First-principles data

SiC in P63mc, Si recoil, polytype 4H, site: one of the inequivalent positions, coordination: 4 C, cell: 192 atoms at 0 K, recoil: ≈3° off a bond axis and away from that neighbor, angle to closest bond direction: 69°, angle to c: 69°, impact parameter: 1.6 Å to C lying 3.2 Å ahead | r²SCAN molecular dynamics (remark: not checked against measurements; from the kinematics of one head-on collision with a free atom) | lowest Xe ion impact energy that can deliver the threshold recoil for any residual damage: 40.8 eV | threshold electron energy for any lasting knock-on damage: 245 keV
polar orthorhombic (Pca21) Hf0.5Zr0.5O2 with Ca on 3.12% of the cation sites, compensating vacancies on 1.56% of the O sites and uncompensated vacancies on 3.12% of the O sites, stress-free, one quasi-random Zr16Hf15CaO61 cell, single domain, axis 1 the long one and 3 along the polarization as counted from fluorite | DFT-r2SCAN (remark: not checked against measurements) | piezoelectric tensor component e33: -1.05 C/m2 | piezoelectric tensor component e31: -1.33 C/m2 | piezoelectric tensor component e32: -1.34 C/m2 | piezoelectric tensor component e15: -0.09 C/m2 | piezoelectric tensor component e24: 0.71 C/m2